Simulation summary

[B3LYP-D4/C-PCM with 12 explicit outer waters] aqueous [Pb(C2O4)2(H2O)]²⁻, square pyramidal, singlet, ligand bound by 4 carboxyl O; ligand, in any protonation state: oxalate: mean bond length from Pb to the ligand's carboxyl O = 2.510 Å, mean bond length from Pb to water = 2.647 Å, number of hydrogen bonds donated to the outer waters = 2, number of hydrogen bonds accepted from the outer waters = 9